Calculated properties

subsurface sulfur occupying an interstitial position in Si-terminated NbSi2(10-12), S coverage of 1.0 atoms/nm², most favorable site 2.15 to 4.3 Å beneath the surface by r²SCAN+rVV10 on rescaled rev-vdW-DF2 geometries (remark: the same calculation in rev-vdW-DF2 missed its lab check on pure metals; metastable, as a structure with a displaced host atom lies over 1 eV lower) → absorption energy (S taken from gaseous H2S minus H2, negative if exothermic) 3.88 eV, energy relative to S on the surface 6.07 eV
atomic chlorine incorporated interstitially just below the (111)-oriented Rh surface, Cl coverage of 1.8 atoms/nm², most favorable site 2.15 to 4.3 Å beneath the surface by BEEF-vdW on rescaled rev-vdW-DF2 geometries (remark: the same calculation in rev-vdW-DF2 missed its lab check on pure metals; metastable, as a structure with a displaced host atom lies over 1 eV lower) → absorption energy (Cl taken from gaseous HCl minus ½ H2, negative if exothermic) 6.07 eV, energy relative to Cl on the surface 7.16 eV